* m-HfO2, vanadium incorporated on the Hf sublattice, total spin moment of 2 μB in the -1 charge state and 3 μB in the -2 charge state: DFT (r2SCAN) (remark: from an extrapolated curve; such values missed their lab check) reorganisation energy λ for q = -2, starting at the q = -1 equilibrium geometry 0.98 eV, Huang–Rhys factor on the q = -2 potential energy surface, starting from the q = -1 structure 24
* beta-Si3N4, Os incorporated on the Si sublattice (OsSi), total spin moment of 1 μB in the -5 charge state and 0 μB in the -6 charge state: DFT (r2SCAN) (remark: an unsure charge correction; such values missed their lab check) reorganisation energy λ for q = -5, starting at the q = -6 equilibrium geometry 0.63 eV, Huang–Rhys factor on the q = -5 potential energy surface, starting from the q = -6 structure 11, effective phonon energy ħΩ in charge state -5, along the -5/-6 configuration coordinate 44 meV, reorganisation energy λ for q = -6, starting at the q = -5 equilibrium geometry 0.63 eV, Huang–Rhys factor on the q = -6 potential energy surface, starting from the q = -5 structure 11, effective phonon energy ħΩ in charge state -6, along the -5/-6 configuration coordinate 46 meV
* GaN, interstitial Mo (Mo(i)), net magnetization 0 μB (q = +4), 1 μB (q = +3), metastable geometry for q = +3: DD-r²SCAN (remark: a lower electronic state was found; such values missed their lab check) reorganisation energy λ for q = +4, starting at the q = +3 equilibrium geometry 1.17 eV, Huang–Rhys factor on the q = +4 potential energy surface, starting from the q = +3 structure 39, effective phonon energy ħΩ in charge state +4, along the +4/+3 configuration coordinate 27 meV, reorganisation energy λ for q = +3, starting at the q = +4 equilibrium geometry 1.07 eV, Huang–Rhys factor on the q = +3 potential energy surface, starting from the q = +4 structure 40, effective phonon energy ħΩ in charge state +3, along the +4/+3 configuration coordinate 24 meV
* α-quartz SiO2, Se incorporated on the O sublattice (SeO), net magnetization 1 μB (q = -1), 0 μB (q = -2), metastable geometry for q = -1: DFT (r2SCAN) (remark: one charge is never the lowest (negative U); such values missed their lab check) reorganisation energy λ for q = -1, starting at the q = -2 equilibrium geometry 0.88 eV, Huang–Rhys factor on the q = -1 potential energy surface, starting from the q = -2 structure 34, effective phonon energy ħΩ in charge state -1, along the -1/-2 configuration coordinate 17 meV, reorganisation energy λ for q = -2, starting at the q = -1 equilibrium geometry 1.02 eV, Huang–Rhys factor on the q = -2 potential energy surface, starting from the q = -1 structure 37, effective phonon energy ħΩ in charge state -2, along the -1/-2 configuration coordinate 20 meV
* 4H-SiC in P6_3mc, hexagonal, interstitial Pt (Pt(i)), total spin moment of 0 μB in the 0 charge state and 1 μB in the -1 charge state: hybrid DFT (HSE06) (remark: such values missed their lab check) reorganisation energy λ for q = 0, starting at the q = -1 equilibrium geometry 0.74 eV, Huang–Rhys factor on the q = 0 potential energy surface, starting from the q = -1 structure 24, effective phonon energy ħΩ in charge state 0, along the 0/-1 configuration coordinate 28 meV, effective phonon energy ħΩ in charge state -1, along the 0/-1 configuration coordinate 29 meV, spectral width of the emission at T = 0 K (h⁺ capture, initial q = -1) 0.38 eV